{"compound": "cyclo[CH(SiCl)CHCHCHCH] adsorbed on Ni/Si-terminated NiSi(010) (axes b < a < c)", "method": "rev-vdW-DF2", "Bader net charge Q_ads [e]": -1.16, "adsorption-induced work function shift Δφ for a surface area of 1.16 nm² per adsorbate [eV]": -0.34, "top harmonic vibrational frequency of the adsorbed species [cm-1]": 3095}
{"compound": "amorphous InGaZnO4", "system": "O atom (bonded to 1 Ga and 2 Zn; 2.92 Å from the defect) at interstitial H (charge -1; as H on metal; nearest metals Zn at 1.7 Å, Zn at 1.7 Å, Ga at 2.8 Å, Zn at 3.4 Å and Ga at 3.5 Å)", "method": "LAK on r2SCAN geometries", "remark": "such values missed their lab check; a learned potential made the glass; usually not the lowest form at this charge; includes a lasting rearrangement of the glass", "¹⁷O NMR quadrupolar coupling parameter C_Q [MHz]": 2.44}
{"compound": "alpha-aluminum(III) oxide", "system": "Ga_Al defect, charge state -2, off-center Ga, free-carrier scattering neglected, defect concentration 1×10²⁰ cm⁻³", "method": "HSE06 (partly with r2SCAN force constants) + T-matrix and Boltzmann transport", "remark": "the same calculation in r2SCAN missed its lab check on dopants that give free carriers", "average phonon-defect scattering rate at 2 THz due to the mass difference only [ns⁻¹]": 0.21, "average phonon-defect scattering rate at 3 THz due to the mass difference only [ns⁻¹]": 1.4, "average phonon-defect scattering rate at 4 THz due to the mass difference only [ns⁻¹]": 7.1, "average phonon-defect scattering rate at 6 THz due to the mass difference only [ns⁻¹]": 130, "average phonon-defect scattering rate at 8 THz due to the mass difference only [ns⁻¹]": 83, "average phonon-defect scattering rate at 12 THz due to the mass difference only [ns⁻¹]": 37}
{"compound": "elemental silicon", "system": "Ag_Si defect, μi = μi(pure element) for every species", "method": "r2SCAN with HSE06 band edges", "remark": "not checked against measurements", "midgap formation energy [eV]": 2.75, "stable charge state q at midgap EF [e]": 0.00}
{"compound": "In-Ga-Zn oxide (amorphous, 1:1:4 metal atomic ratio)", "system": "In atom (neighbours O at 2.03, 2.05, 2.08 and 2.10 Å; nearest metal Zn at 3.00 Å; 5.07 Å from the defect) at an O vacancy (charge +1; the missing O was bonded to 3 Zn; nearest metals Zn at 1.9 Å, Zn at 1.9 Å, Zn at 2.5 Å, Zn at 3.0 Å and Zn at 3.0 Å)", "method": "HSE06 on r2SCAN geometries", "remark": "a learned potential made the glass; it may ionize in a larger cell; this form is never the stable one in HSE06", "s-projected atomic spin population (PAW sphere) [electrons]": 0.007, "p-orbital spin population in the atom's PAW sphere [electrons]": 0.002, "l = 2 spin population in the atom's PAW augmentation sphere [electrons]": 0.000}
{"compound": "4H-carborundum", "space_group": "P63mc", "system": "P_Si–C_i, 4H, q = -1, Si site (4 × C at 1.89–1.90 Å)", "method": "r²SCAN", "remark": "such values missed their lab check", "C 1s BE(defective) − BE(pristine), initial state only, single atom, higher-valued of 2 kinds of site at 3.2 Å from the defect centre [eV]": -0.72, "initial-state ΔBE(C 1s) vs. defect-free crystal (single atom at r = 4.4 Å from defect center) [eV]": -0.75, "initial-state ΔBE(C 1s) vs. defect-free crystal (single atom at r = 4.5 Å from defect center) [eV]": -0.71}
{"compound": "amorphous SiO2 slab terminated with OH at an areal density of 4.1 nm⁻²", "system": "etch step (*O)2Si(OH)2 + H2O(g) → (*O)Si(OH)3 + *OH (H2O breaking the Si-O back bond; once the site has reacted with 1 H2O), Si site with initial Si-O bond lengths of 1.61, 1.63, 1.63 and 1.63 Å, cleavage of the 1.63 Å bond, 1.45 nm² surface cell", "method": "r2SCAN+rVV10", "remark": "one patch of a glass that a learned potential made; one site of one small amorphous model; the surface is metastable, as it has a lower form", "ΔE_ZPE, adsorbed reactant to TS [eV]": -0.06, "vibrational zero-point correction to the saddle-point energy relative to the infinitely separated reactants [eV]": 0.05, "zero-point vibrational energy (ZPVE) correction to the pre-reaction adsorption energy [eV]": 0.11, "zero-point term in the energy of reaction, referenced to the separated reactants [eV]": 0.07}
{"compound": "layer of N adatoms on the Si-terminated C49-TiSi2(021) surface (a < c < b setting)", "system": "in-plane cell area 1.36 nm²", "method": "RPBE//rev-vdW-DF2", "remark": "not checked against measurements; the surface itself rearranges; lies above a mixture of thinner and denser layers in rev-vdW-DF2; may be far too high, as forms that rebuild the surface were set aside", "mean reaction energy per adsorbate for forming the adlayer from N2(g), at 11.8 nm⁻² [eV]": -0.42, "mean reaction energy per adsorbate for forming the adlayer from N2(g), at 14.7 nm⁻² [eV]": -0.41}
{"compound": "an adlayer of CH3O on Sc/Si-terminated ScSi(010) (axes c < a < b)", "system": "1.16 nm² cell", "method": "RPBE//rev-vdW-DF2", "remark": "not checked against measurements; the surface itself rearranges; the program warned about an electronic state", "coverage-dependent average formation energy per adsorbate, θ = 7.7 nm⁻², relative to CH4, H2O and H2 in the gas phase [eV]": 0.18, "coverage-dependent average formation energy per adsorbate, θ = 8.6 nm⁻², relative to CH4, H2O and H2 in the gas phase [eV]": 0.29}
{"compound": "β-trisilicon tetranitride", "system": "C_i defect, charge -1, spin 1/2, about Cs symmetry, nucleus: N with 1 C at 1.47 Å and 1 Si at 1.90 Å, part of the defect and with the most spin", "method": "r2SCAN on HSE06 geometries", "e²Qq/h (¹⁴N) [MHz]": -5.20, "net spin within the atom's Voronoi cell [electrons]": 0.795}
{"compound": "V_N near the Si4O5N2/Si(001) interface", "system": "at a depth of 1.9 Å in amorphous Si4O5N2 from interface 2, 3-fold coordinated by Si", "method": "r²SCAN", "remark": "one site in one model; the defect moves or rebonds away from this site; a lower state of another sort isn't counted; the same calculation in HSE06 missed its lab check", "effective electron correlation energy, U_eff, of the defect in charge state 0 [eV]": -0.29}
{"compound": "gaseous AlMe2(nBu)", "system": "name: butyldimethylaluminium", "method": "ωB97M-V//ωB97X-D3(BJ)", "remark": "not checked against measurements; the ion is at best metastable", "adiabatic electron affinity EA_ad [eV]": -0.15, "VDE (anion) [eV]": 0.59}
{"compound": "Sr2Rh", "space_group": "Fm-3m", "system": "r2SCAN-optimized geometry", "method": "HSE06 + Boltzmann transport with a constant mean free path", "remark": "the same calculation in r2SCAN missed its lab check; the lattice has imaginary phonons at 295 K in one or more functionals", "ordinary Hall coefficient for ωcτ ≪ 1 at 295 K (RH < 0 for electrons) [×10⁻¹⁰ m³/C]": -0.820}
{"compound": "hydroxylated wurtzite ZnO(0001) with 5.6 bridging OH/nm²", "system": "reaction O-InMe2* + H2O → O-InMe(OH)* + CH4 (co-reactant's ligand exchange; following O-H* + InMe3 → O-InMe2* + CH4; the grafted In is bonded to one O and one OH of the surface), A = 1.08 nm² per surface cell", "method": "r2SCAN+rVV10", "remark": "the polar slab has an unscreened field", "change in activation energy on including ZPE, with the adsorbed state as the initial state [eV]": -0.09, "ZPE contribution to the saddle-point energy relative to the separated reactants [eV]": 0.01, "zero-point vibrational energy (ZPVE) correction to the adsorption energy of the reactant before it reacts [eV]": 0.10, "zero-point correction to ΔE_rxn, from the separated reactants to the separated products [eV]": 0.09}
{"compound": "zirconium(IV) carbide", "space_group": "Fm-3m", "system": "Ru diffusing interstitially", "method": "HSE06 on r2SCAN geometries", "remark": "not checked against measurements; a hybrid on so coarse a k-mesh is unreliable in a metal", "activation energy for migration in three dimensions [eV]": 0.93}
{"compound": "Cu self-diffusion along the coincidence interface of Cu(111) with Si-terminated 3C-SiC(111)", "system": "matched at 13:9 surface cells, rotated by 13.9°, SiC strained by -1.4% and -1.4%", "method": "GGA-PBEsol", "remark": "the same calculation in r2SCAN missed its lab check; an idealized interface", "Q along [-101] (formation + migration) [eV]": 1.77, "Q along [1-21] (formation + migration) [eV]": 1.77, "change in diffusion activation energy from bulk to boundary (direction of lowest activation energy) [eV]": -0.30}
{"compound": "polar orthorhombic (Pca21) HfO2 with La on 3.12% of the cation sites and Ta on 3.12% of the cation sites", "system": "stress-free, one quasi-random Hf30LaTaO64 cell, single domain, axis 1 the long one and 3 along the polarization as counted from fluorite", "method": "r2SCAN+rVV10", "remark": "not checked against measurements", "elastic modulus C11 [GPa]": 387, "elastic modulus C22 [GPa]": 409, "elastic modulus C33 [GPa]": 390, "elastic modulus C23 [GPa]": 135, "elastic modulus C13 [GPa]": 114, "elastic modulus C12 [GPa]": 153}
{"compound": "exchange reaction Zn(CH3)2(g) + SiH2Cl2(g) → Zn(CH3)Cl(g) + SiH2ClCH3(g)", "method": "PW6B95-D3(BJ)//ωB97X-D3(BJ)", "remark": "not checked against measurements", "ΔH_rxn at 298 K [kJ/mol]": -71.2}
{"compound": "iPrOH adsorbed on Ir(111), with a quarter layer of O in fcc hollows (2×2)", "system": "associative (non-dissociative) adsorption at 0.98 nm⁻²", "method": "rev-vdW-DF2", "shortest O(adsorbate)-Ir(surface) bond length [Å]": 2.20}
{"compound": "gaseous VO2F", "system": "name: fluorodioxovanadium", "method": "PBE0-D3(BJ)//ωB97X-D3(BJ)", "remark": "not checked against measurements; the double hybrid and the other functionals disagree", "first vertical ionization energy [eV]": 11.72, "adiabatic IP [eV]": 11.25, "VDE (anion) [eV]": 3.19}
{"compound": "interstitial H in amorphous In-Zn-O with an In/Zn atomic ratio of 1/3", "system": "EF − E_CBM = 0, Δμ = 0 with respect to ½H2", "method": "HISS", "remark": "a learned potential made the glass; not checked against measurements", "σEf at the most stable site, over samples, q = +1 [eV]": 0.25, "sample-to-sample standard deviation of the defect formation energy at the lowest-energy site (q = -1, only hydride configurations counted at q = -1) [eV]": 0.09}
{"compound": "formation of the H2O⁺/WCl5⁻ ion pair in electron collisions with free WCl5(OH2) molecules", "method": "PBE0-D3(BJ)//ωB97X-D3(BJ)", "remark": "not checked against measurements", "thermochemical threshold at 0 K [eV]": 9.70}
{"compound": "bare W(110) slab", "system": "reaction C6H9* + H2O → hexyne + OH* at a full inhibitor layer of 3-hexyne (bound by hexyne → C6H9* + ½ H2; 3.4 per nm²), A = 1.48 nm² per cell", "method": "rev-vdW-DF2//r2SCAN+rVV10", "remark": "r2SCAN+rVV10 missed its lab check on layers' densities and losses", "activation energy from the adsorbed state [eV]": 0.17, "ETS − E(separated reactants) [eV]": -0.11, "E(adsorbed products) − E(separated reactants) [eV]": -1.01, "reaction energy including product desorption, relative to the separated reactants [eV]": 2.11, "E_des of the gaseous product [eV]": 3.11}
{"compound": "the transition state of the gas-phase abstraction MoO2Br2 + SiCl3 → MoO2Br + SiBrCl3", "system": "doublet path", "method": "ωB97X-D3(BJ)", "length of the breaking Mo–Br bond [Å]": 2.52, "MBO(Mo–Br) for the breaking bond": 0.71, "length of the forming Si–Br bond [Å]": 2.55, "Mayer bond order (MBO) of the Si–Br bond being formed": 0.54}